With LDA, we obtain for Ni3N (P6322) a density of states within about 0.4 eV of the Fermi level of 0.718 states/eV per atom. Calculations on Au5Ag4Al (P4/mmm) with EAM (force field) (remark: doubtful: it relaxed to a cell whose proportions differ from the given one's by over 8%; without LO-TO splitting) yield a highest zone-center phonon of 232 cm⁻¹. With r2SCAN, we obtain for Ag2Mg3Sr (P6/mmm, no. 191) a density of states within about 0.4 eV of the Fermi level of 0.487 states/eV per atom. With optB88-vdW, we obtain for I6Na2Tc (R-3, no. 148) a density of states within about 0.4 eV of the Fermi level of 0.840 states/eV per atom. Calculations on a N6YZr5(010) slab (C2/m, no. 12) (9.7 Å film) with PET-OMat-S (machine-learned potential) yield a surface energy of 2.5 J/m². Calculations on an AsB4PSb2(11-20) slab (R3m, no. 160) (3.5 Å film) with vdW-DF2 yield an electron affinity of 4.2 eV. With r2SCAN, we obtain for an IrSrTa(100) slab (P4/nmm, no. 129) (11.3 Å film) a work function of 3.2 eV. With MS1, we obtain for the (100) surface of NpAsS (P4/nmm) (5.7 Å film) a largest spin moment on one atom of 3.443 μB. Calculations on a neutral H interstitial in PdCu4In (F-43m) (24-atom cell, from the pure elements) with AM05 (remark: doubtful: it includes the strain energy of another functional's geometry) yield a formation energy of 0.1 eV. With r2SCAN, we obtain for Ca2N5W2 (C2/m, no. 12) a shortest distance between two atoms of 1.772 Å. Calculations on NbP8V (C2, no. 5) with PET-OMAD-S (machine-learned potential) yield a volume of 16 Å³ per atom. Calculations on the (101) surface of Ta2Ru3Al (P4/mmm) (5.9 Å film) with HSE06 yield a calculated band gap of 0.0 eV. With PBEsol, we obtain for an AsTiV(100) slab (P4/nmm, no. 129) (7.1 Å film) a work function of 4.1 eV. Calculations on the (110) surface of Pd5Sn2 (Ibam) (11.5 Å film) with r2SCAN yield a mean distance to the nearest neighbour of 2.711 Å, a distance between the film's outermost nuclei of 10.32 Å and a shortest distance between two atoms of 2.677 Å. With r2SCAN, we obtain for ferric niobate (FeNbO4) (C2/m, no. 12) a net spin moment of the cell of 30 μB and a largest spin moment on one atom of 4.139 μB. With MACE-MPA-0 (machine-learned potential), we obtain for Nb2O6Sn (C2/c, no. 15) a formation energy of -2.5 eV per atom.